PBEsol, harmonic gives rhombohedral Cs2Pd3Se5 (R-3m) (element: Cs) a PBEsol rms displacement of Cs along one axis at 298 K of 0.208 Å.